Simulation summary

MACE-MPA-0 (machine-learned potential) gives orthorhombic Ru2WTi (Pmma) a formation energy of -0.3 eV per atom.